crystal & space group & system & theory & result & experimental value \\
\hline
rhombohedral NaPt$_{2}$Se$_{3}$ & No. 166 & - & HSE06 hybrid DFT & computed smallest valence-to-conduction band gap at the same k-point 1.472 eV; directional harmonic mean hole mass ⟨1/m$_{h}$*⟩⁻¹ 0.677 m₀; shear modulus (VRH average) 14.41 GPa; polycrystalline Young's modulus (Hill) 37.89 GPa; elastic stiffness constant C$_{11}$ 95.02 GPa; elastic stiffness constant C$_{12}$ 31.42 GPa & - \\
orthorhombic W$_{3}$VCN & No. 44 & +3% (010) biaxial strain & r²SCAN+rVV10 & computed VBM–CBM gap 0.00 eV & - \\
orthorhombic Cr$_{2}$InGaO$_{8}$ & No. 44 & lattice fixed to that of Mo$_{2}$InGaO$_{8}$ & HSE06 hybrid DFT & maximum site-projected spin moment 1.710 Bohr magnetons & - \\
MgTe & Pmmn & - & HSE06 hybrid DFT & computed smallest valence-to-conduction band gap at the same k-point 3.167 eV & MgTe (zincblende, F-43m): band gap 3.4 eV (direct, low temperature) \\